bare anatase TiO2(101) slab, ordered monolayer of the carboxylic acid C12H22O2 (R-COOH → RCOO* + H*, R = undec-10-enyl, H* on a surface anion), areal density 3.45 nm⁻², 2-molecule supercell
functional: rev-vdW-DF2
remark: not checked against measurements
reaction energy per molecule (from the uncoated surface and the gas, negative if favourable): -2.06 eV
reaction energy per area (from the uncoated surface and the gas, negative if favourable): -7.1 eV/nm²